compound, space group, system, method, remark, result
InGaZnO4 with an amorphous structure, -, "O atom (bonded to 1 In, 1 Ga and 1 Zn; 3.46 Å from the defect) at an O vacancy (charge 0; the missing O was bonded to 2 In, 1 Ga and 1 Zn; nearest metals In at 1.9 Å, Zn at 2.0 Å, Ga at 2.0 Å, In at 2.1 Å and Zn at 3.3 Å)", LAK on r2SCAN geometries, such values missed their lab check; a learned potential made the glass, quadrupole coupling C_Q of ¹⁷O 4.35 MHz
reaction Ru(chd)(CO)3* + O* → Ru(chd)(CO)2* + CO2* on Ru(0001) precovered with 5.0 O per nm², -, "1.59 nm² cell, chd: 1,3-cyclohexadiene", harmonic transition-state theory on r2SCAN+rVV10//rev-vdW-DF2, "the same calculation in rev-vdW-DF2 missed its lab check on clean surfaces' barriers; the barrier may be too low, as DFT didn't follow the whole path; DFT didn't follow the whole path; may be too fast, as any rise to the separated fragments isn't counted", "log10 of the forward rate constant in s⁻¹ (200 °C, per site at unit coverages) -6.1; log10 of the forward rate constant in s⁻¹ (300 °C, per site at unit coverages) -2.7; log10 of the forward rate constant in s⁻¹ (400 °C, per site at unit coverages) -0.3"
ilmenite-type CdHfO3, -, stress-free, DFT-LDA, not checked against measurements; the ilmenite-type cell's phonons weren't tested, energy relative to the perovskite phase 31.2 meV per formula unit
an adlayer of atomic P on Si-terminated tetragonal MoSi2(112), -, 1.24 nm² cell, rev-vdW-DF2, "not checked against measurements; the surface itself rearranges; at best metastable in rev-vdW-DF2; may be far too high, as forms that rebuild the surface were set aside", "mean formation energy per adsorbate (16.9 per nm², against PH3(g) and H2(g)) -0.21 eV"
amorphous Ga2O3, -, "O atom (neighbours Ga at 1.82 Å (which has 4 O), Ga at 1.91 Å (5 O), Ga at 1.93 Å (5 O); 2.64 Å from the defect) at an O vacancy (charge +2; the missing O was bonded to 3 Ga; nearest metals Ga at 2.6 Å, Ga at 2.8 Å, Ga at 2.8 Å, Ga at 3.0 Å and Ga at 3.2 Å)", r2SCAN meta-GGA, such values missed their lab check; a learned potential made the glass, quadrupole coupling C_Q of ¹⁷O 4.86 MHz; field-gradient asymmetry η 0.16
ferroelectric orthorhombic hafnium dioxide, -, "oxygen-site carbon (CO), +1 charge state, spin-1/2, at the O site with 4 Hf neighbors at an average distance of 2.18 Å, near-C1 symmetry", HSE06 hybrid DFT, the electron may be partly the host's own, net spin on all the C atoms 0.65 electrons; net spin on all the Hf atoms 0.11 electrons; net spin on all the O atoms 0.25 electrons
face-centered cubic Rh(110) coated with a thin melt-quenched Al2O3 film, -, "49 atoms/nm² layer, averaged over 2 samples, 123 Å² surface cell", r2SCAN + Boltzmann transport, this method missed its lab check; a learned potential made the layer, "diffuseness 1 - p of electron scattering (share of drift momentum lost, 0 if specular) 0.746; added resistivity times thickness per surface of a thick film (averaged over current directions) 4.46 μΩ cm nm; added resistivity times thickness per surface of a thick film (current along [1-10]) 3.44 μΩ cm nm; added resistivity times thickness per surface of a thick film (current along [001]) 5.48 μΩ cm nm"
amorphous Si3N4 with 4.3 NH2 and 4.3 NH per nm², -, "MoCl5 adsorbed on a full inhibitor layer of dichlorodimethylsilane (bound by SiMe2Cl2 + H* → SiC2H6Cl* + HCl; 2.6 per nm²), less one molecule per cell,, 1.16 nm² cell", r2SCAN+rVV10, one patch of a glass that a learned potential made; the slab has a lower form, shortest distance from the molecule's Cl to the surface's H 2.30 Å; shortest distance from the molecule's Mo to the surface's N 2.37 Å; height of the precursor's Mo above the undisturbed layer's top heavy atom 0.2 Å; net Bader charge of the adsorbed molecule -0.23 e
gas-phase dissociative ionization e⁻ + AlMe(SH) → AlMe⁺ + SH + 2 e⁻, -, -, r2SCAN-D4//ωB97X-D3(BJ), not checked against measurements, thermochemical threshold energy at 0 K 10.41 eV
PbF2 (bulk), Fm-3m, etch reaction PbF2(s) + Hhfac(g) → PbF(hfac)(g) + HF(g), ωB97M-V//r2SCAN+rVV10, only r2SCAN+rVV10 has a lab check's verdict, overall reaction energy per atom removed 2.00 eV
polar orthorhombic (Pca21) HfO2 with Si on 6.25% of the cation sites, -, "clamped to the polar phase's (111) plane at +2% biaxial strain, in its own lowest orientation, one quasi-random Hf30Si2O64 cell", r2SCAN+rVV10, the best-oriented polar phase is strongly distorted, volume per cation site 33.62 Å³; mean in-plane stress (positive if tensile) 4.0 GPa
AlY3C3, "Pmma, orthorhombic", c > a > b, r2SCAN meta-GGA, "without dispersion, so weakly bound layers or chains may lie too far apart", lattice constant a 7.061 Å; lattice constant b 3.577 Å; lattice constant c 9.971 Å
gas-phase oxidative addition Ir(MeCp) + CH3OH → IrH(CH3O)(MeCp), -, -, transition-state theory with Eckart tunneling on r2SCAN-D4//ωB97X-D3(BJ), "the same calculation in ωB97M-V missed its lab check on rates; needs a change of spin, so may be far slower; overstated, as the saddle lies below the reactants; may be far slower at low pressure; strong spin-orbit coupling is left out", "log10 of the rate constant in cm³ molecule⁻¹ s⁻¹ (100 °C, singlet path, high-pressure limit) -9.4; log10 of the rate constant in cm³ molecule⁻¹ s⁻¹ (200 °C, singlet path, high-pressure limit) -9.3; log10 of the rate constant in cm³ molecule⁻¹ s⁻¹ (300 °C, singlet path, high-pressure limit) -9.3; log10 of the rate constant in cm³ molecule⁻¹ s⁻¹ (400 °C, singlet path, high-pressure limit) -9.4"
dipolar dissociation (DD) channel e⁻ + SeOF2 → O⁻ + [SeF2]⁺ + e⁻ (gas phase), -, -, B2GP-PLYP-D3(BJ)//ωB97X-D3(BJ), not checked against measurements, thermochemical threshold energy at 0 K 12.92 eV
"MeOH adsorbed on fluorinated monoclinic ZrO2(-111), with 18.0 F per nm²", -, "coverage 0.75 per nm², intact", ωB97M-V//r2SCAN+rVV10, "not checked against measurements; the surface is metastable, as it has a lower form; a bond of the surface opens", adsorption energy (negative if bound) -1.30 eV
RuHCl3* → RuCl3* + H* on the Al-terminated RuAl(100) surface, -, -, rev-vdW-DF2, -, Ru-H distance in the transition state (breaking bond) 2.05 Å; magnitude of the transition state's imaginary frequency (rigid slab) 508 cm-1; net Bader charge on the adsorbate in the transition state -3.04 e; zero-point correction to the forward barrier -0.11 eV